First-principles data

- Mo1 Ni3 O6 (#148): r2SCAN+U formation energy per atom -1.4 eV per atom
- Ni2HfZrS6 (Fdd2): r2SCAN+rVV10 total magnetic moment per atom 0.0 Bohr magnetons per atom